DFT results

Crystal & Space group & System & Functional & Result \\
\hline
HfCo2ZnGe2 & P-3m1 & - & PBEsol+DMFT & largest paramagnetic-state d-shell local moment at long times 0.184 Bohr magnetons; largest unscreened (instantaneous) d-shell local moment 1.364 Bohr magnetons; effective mass enhancement 1.296 \\
copper hafnium nitride (CuHfN$_2$) & #156 & - & PBEsol+DMFT & largest paramagnetic-state d-shell local moment at long times 0.020 Bohr magnetons; largest unscreened (instantaneous) d-shell local moment 0.421 Bohr magnetons; effective mass enhancement 1.006 \\
CrB-type vanadium monoboride & - & +2.4% biaxial strain in (100), no Poisson relaxation & PBEsol+DMFT & largest paramagnetic-state d-shell local moment at long times 0.071 Bohr magnetons; largest unscreened (instantaneous) d-shell local moment 1.775 Bohr magnetons; effective mass enhancement 1.191 \\
Nb-Ag-Co compound NbAgCo$_4$ & #216 & - & PBEsol+DMFT & largest paramagnetic-state d-shell local moment at long times 0.441 Bohr magnetons; largest unscreened (instantaneous) d-shell local moment 1.759 Bohr magnetons; effective mass enhancement 1.737 \\
Co5Li & P4/mmm & - & PBEsol+DMFT & largest paramagnetic-state d-shell local moment at long times 1.026 Bohr magnetons; largest unscreened (instantaneous) d-shell local moment 1.676 Bohr magnetons; effective mass enhancement 2.666 \\
Co-Pt-Pd compound CoPt$_2$Pd & #2 & - & PBEsol+DMFT & largest paramagnetic-state d-shell local moment at long times 1.856 Bohr magnetons; largest unscreened (instantaneous) d-shell local moment 1.982 Bohr magnetons \\
tantalum ruthenium silicide (TaRu$_5$Si$_4$) & #123 & +1.5% equibiaxial strain in (110) & PBEsol+DMFT & largest paramagnetic-state d-shell local moment at long times 0.073 Bohr magnetons; largest unscreened (instantaneous) d-shell local moment 1.443 Bohr magnetons; effective mass enhancement 1.066 \\
beta-molybdenum digermanide & #139 & shear strain of +4.5% between the [001] and [100] directions & PBEsol+DMFT & largest paramagnetic-state d-shell local moment at long times 0.036 Bohr magnetons; largest unscreened (instantaneous) d-shell local moment 1.713 Bohr magnetons; effective mass enhancement 1.071 \\